DFT results

wurtzite GaN, potassium-for-gallium substitution, charge 0, spin 1, about Cs symmetry, nucleus: Ga with 4 N at 1.93 to 1.94 Å, 1.94 Å from the atom with the most spin, mean of 2 alike; PBEsol on HSE06 geometries; ⁶⁹Ga quadrupole coupling constant: 13.5 MHz; integrated spin magnetization in the atom's Voronoi volume: -0.004 electrons